First-principles data

According to PET-OMat-S (machine-learned potential), Ru on the vanadium site in A15 V3Si (Pm-3n, #223) (1 in every 24 substituted) has a substitution energy of -0.7 eV.
According to DFT (r2SCAN), a neutral Ga interstitial in Zr4PtGa3 (Pmm2, #25) (32-atom cell, μi = μi(pure element)) has a formation energy of 1.3 eV.